Computed values

* Au2Cu, (001) film, about 11 Å thick, with Zn for the outermost Au: HSE06 work function 3.70 eV
* SrAuP (I-4m2), (100) surface, 8.6 Å film: r2SCAN+SOC density of states within about 0.2 eV of the Fermi level 0.372 states/eV per atom